1. corundum (Al₂O₃), Cu at an interstitial site (Cuᵢ), charge state +2, 1 unpaired electron: GGA-PBEsol Cu–O interatomic distance (2 closest O neighbours) 1.94 Å, Cu–O distance (3rd to 4th nearest O atoms) 1.96 Å, copper–oxygen separation for the 5th to 6th closest neighbouring oxygen atoms 2.07 Å, Cu–Al interatomic distance (2 closest Al neighbours) 2.24 Å